DFT results

When InGaZnO4 (R3m) with Si on 4% of the Zn sites (4.9×10²⁰ cm⁻³) (crystal with Ga and Zn in separate layers, periodic array of neutral dopants, at the undoped r2SCAN lattice, site symmetry m, no spin-orbit coupling) is calculated with r²SCAN (remark: the same calculation in HSE06 missed its lab check), the calculated change in the band gap on doping (between the host-like band edges) is -0.032 eV. We ran TASK on r²SCAN geometries on the F-43m AlAs host with germanium incorporated at 3.12% of the aluminum lattice positions (6.8×10²⁰ cm⁻³) (periodic dopants in charge state q = 0, undoped lattice parameters from r2SCAN, w/o SOC) (remark: not checked against measurements; other states lie between the host-like edges) and found that its calculated change in the band gap on doping (between the host-like band edges) is -0.012 eV. When hexagonal 2H-MoSe₂ (P63/mmc) with Se sites 1% occupied by O (3.2×10²⁰ dopants/cm³) (bulk layered material, ordered neutral dopants, lattice constants fixed at pristine r2SCAN+rVV10 values, SOC neglected) is calculated with TASK on r²SCAN+rVV10 geometries (remark: the same calculation in HSE06 missed its lab check), the calculated change in the band gap on doping (between the host-like band edges) is -0.007 eV. We ran TASK on r²SCAN geometries on the F-43m phase of AlP with Zn-for-Al substitution at 6.25% of the Al positions (doping level 1.5×10²¹ cm⁻³) (periodic dopants in charge state q = 0, undoped lattice parameters from r2SCAN, w/o SOC) (remark: the same calculation in HSE06 missed its lab check) and found that its calculated change in the band gap on doping (between the host-like band edges) is -0.066 eV.